Calculated properties

We ran r2SCAN on W at the coincidence interface of Rh(111) with O-terminated α-quartz SiO2(0001) (most stable site, one solute atom per 0.81 nm², matched at 13:4 surface cells, rotated by 13.9°, SiO2 strained by -1.5% and -1.5%) (remark: an idealized interface, with no sites tried inside the SiO2) and found that its shortest W-O distance from the solute is 1.99 Å, its shortest W-Rh distance from the solute is 2.65 Å, its Q_Bader(W solute) is 1.63 e, its Hirshfeld magnetic moment of the tungsten solute is 0.00 Bohr magnetons and its tungsten solute atomic volume from Voronoi analysis is 12.4 Å³.